Computed values

HSE06 on r2SCAN geometries gives an O atom (bonded to 4 In; 3.51 Å from the defect) at an O vacancy (charge 0; the missing O was bonded to 3 In and 1 Ga; nearest metals In at 1.5 Å, In at 2.1 Å, In at 2.4 Å, Ga at 2.8 Å and In at 3.7 Å) in a-InGaZnO4 model prepared by cooling at 270 K/ps (remark: such values missed their lab check; a learned potential made the glass) a quadrupole coupling C_Q of ¹⁷O of -2.26 MHz.